Computed values

diamond cubic elemental silicon, B(i) defect, charge +1, C3v symmetry, local vibrational mode: the only one by PBEsol at r2SCAN's lattice → harmonic wavenumber for a supercell of 64 lattice sites with single-k-point sampling 693 cm⁻¹
amorphous SiO2 surface with 4.1 OH groups per nm², band of the Si-O stretch of OH bonded to Si (mixed with the motion of the slab's own bonds; the higher in wavenumber of 2 such; one mode per cell) at the reacting site before the step O-H* + Si2Cl6 → O-Si(SiCl3)Cl2* + HCl (SiCl3 = trichlorosilyl), 1.5 nm² supercell by PBEsol (remark: such values missed their lab check in r2SCAN+rVV10; one small patch, and a learned potential made the glass) → wave number (harmonic) 944 cm⁻¹
β-Si3N4(0001) covered with NH2 (6.0 nm⁻²) and NH (6.0 nm⁻²), band of the antisymmetric N-H stretch of weakly hydrogen-bonded NH2 bonded to Si (2 modes per cell) at the reacting site before the step N-H* + SiMe3Cl → N-SiMe3* + HCl, 1.5 nm² supercell by rev-vdW-DF2 (remark: such values missed their lab check in r2SCAN+rVV10) → harmonic vibrational frequency (intensity-weighted average) 3491 cm⁻¹
hydroxylated monoclinic HfO2(-111), with 2.3 terminal OH and 2.3 bridging OH per nm², band of the Hf-O stretch of OH bonded to Hf (mixed with the torsion of OH bonded to Hf; 2 modes per cell) at the reacting site before the step O-H* + HfI4 → O-HfI3* + HI, 1.3 nm² cell by rev-vdW-DF2 (remark: such values missed their lab check in r2SCAN+rVV10; less sure, as it couples to atoms that were held) → harmonic vibrational frequency (intensity-weighted average) 507 cm⁻¹